Crystal & Symmetry & Case & Theory & Result \\
\hline
SrRuF6 & C2, #5 & - & DFT (r2SCAN) & mean phonon frequency (Sr) 134 cm-1; mean phonon frequency (Ru) 272 cm-1; mean phonon frequency (F) 293 cm-1 \\
BaCaMgBi$_{2}$ & Cmc2$_{1}$ & electrons & HSE06 with spin–orbit coupling & Seebeck coefficient at 900 K (doping 1e+18 per cm³) -22 μV/K; Seebeck coefficient at 900 K (doping 1e+19 per cm³) -102 μV/K; Seebeck coefficient at 900 K (doping 1e+20 per cm³) -147 μV/K \\